BiCa₄O₆ (space group No. 146), (011̄2)-oriented surface
functional: r2SCAN+rVV10
surface energy: 0.78 J m⁻²

ScBa₂GeO₃ (space group No. 129), (001)-oriented surface
functional: r2SCAN+rVV10
surface energy: 0.70 J m⁻²

Ga3Al5O12 (space group R3c), (11-20) surface
functional: r²SCAN
surface energy: 2.02 J m⁻²

Sn₇Sr₈AsO₂₄ (space group No. 1), (010)-oriented surface
functional: r²SCAN
remark: may be polar
surface energy: 1.21 J m⁻²

W₂HfO₂Se₄ (space group No. 164), (0001)-oriented surface
functional: r2SCAN+rVV10
surface energy: 0.20 J m⁻²

Cu₂SrSi (space group No. 59), (012)-oriented surface
functional: r²SCAN
surface energy: 0.94 J m⁻²

InNi₄Nd (space group No. 216), (111)-oriented surface, non-spin-polarized
functional: r²SCAN
surface energy: 1.58 J m⁻²

HgCuTeBr (space group No. 51), (012)-oriented surface
functional: r2SCAN+rVV10
surface energy: 0.33 J m⁻²

Hf₂BaN₃ (space group No. 164), (011̄3)-oriented surface
functional: GGA-PBEsol
surface energy: 1.18 J m⁻²

Ir₃RuY₂ (space group No. 166), (112̄0)-oriented surface
functional: r²SCAN
surface energy: 2.18 J m⁻²

Fe₂O₁₃N₄ (space group No. 15), (101̄)-oriented surface
functional: r2SCAN+U+rVV10
surface energy: 0.16 J m⁻²

W₂CuNd₆O₁₃Cl₅ (space group No. 2), (11̄0)-oriented surface
functional: r2SCAN+rVV10
surface energy: 0.81 J m⁻²

TiW2O6 (space group Pbcn), (001) surface
functional: r²SCAN
surface energy: 0.99 J m⁻²

Ru₂AgBa₃O₉ (space group No. 194), (0001)-oriented surface
functional: r²SCAN
surface energy: 0.62 J m⁻²

cubic Laves phase W₂Hf, (331)-oriented surface
functional: GGA-PBEsol
surface energy: 3.45 J m⁻²

Ga₈PbSr₃S₁₆ (space group No. 70), (311)-oriented surface
functional: r²SCAN
surface energy: 0.49 J m⁻²

ScTe₃ (space group No. 11), (001)-oriented surface
functional: r2SCAN+D4
surface energy: 0.14 J m⁻²

Si₃O₃N₂ (space group No. 36), (100)-oriented surface
functional: r²SCAN
remark: may be polar
surface energy: 2.56 J m⁻²

K₃Ge₁₃Si₄ (space group No. 227), (110)-oriented surface
functional: r²SCAN
surface energy: 0.50 J m⁻²

PtCuZn2 (space group Fm-3m), (331) surface
functional: r2SCAN+rVV10
surface energy: 1.63 J m⁻²

NiFeSb₆ (space group No. 201), (100)-oriented surface, non-spin-polarized
functional: r²SCAN
surface energy: 0.82 J m⁻²

W₂Ta₃Sb (space group No. 129), (001)-oriented surface
functional: r2SCAN+rVV10
surface energy: 0.42 J m⁻²

double perovskite InNaCs₂Cl₆, (311)-oriented surface
functional: r2SCAN+rVV10
surface energy: 0.41 J m⁻²

Mo₄BaNa₃O₁₂ (space group No. 204), (211)-oriented surface
functional: r²SCAN
surface energy: 1.31 J m⁻²